Calculated properties

compound & symmetry & system & functional & remark & result \\
\hline
Pb$_2$AlNbO$_6$ & P4/mmm & - & PBE & - & lattice constant a 3.984 Å; lattice constant c 7.891 Å; mass density 8.355 g/cm³; mean nearest-neighbour (NN) spacing 2.107 Å; min. Nb–1NN distance 1.992 Å; d$_{max}$ from Nb to its first coordination shell 1.996 Å \\
silica & P6$_2$22 & -3.6% uniaxial strain along [1-100] & SevenNet-0 (machine-learned potential) & - & strain energy E$_s$ 6.878 meV per atom; axial stress under uniaxial loading (tensile positive) -4.235 GPa \\
B2 HfRu & Pm-3m & - & PBE & - & elastic modulus C$_{44}$ 78.17 GPa; Poisson's ratio (Voigt–Reuss–Hill average) 0.294; polycrystalline P-wave velocity 4.941 km/s; transverse elastic wave velocity in the polycrystal 2.668 km/s; Debye temperature from elastic wave velocities 343.6 K \\
ScTaO4 & Cmc21 & - & r2SCAN & doubtful & conduction-band effective mass 2.09 mₑ \\
CaCuAlSb$_2$ & P3m1 & -0.75% biaxial strain in the (0001) plane & PBEsol & - & out-of-plane strain ε$_⊥$ for the (0001) orientation 0.642 % \\
SiC$_4$ & R3m & -2% biaxial strain in the (0001) plane & GFN1-xTB (tight binding) & - & volume 7.4 Å^3/atom \\
Ti$_6$AlSiC$_4$ & P-6m2 & +3% biaxial strain in the (0001) plane & PBEsol & - & electronic density of states near the Fermi level (within about 0.4 eV) 0.309 states/eV per atom; strain energy E$_s$ 26.17 meV per atom; mean in-plane stress (negative in compression) 11.32 GPa \\
ordered Zr$_{0.5}$Ti$_{0.5}$WSi$_2$ & Pmm2 & - & PBEsol & - & electronic density of states near the Fermi level (within about 0.2 eV) 0.416 states/eV per atom \\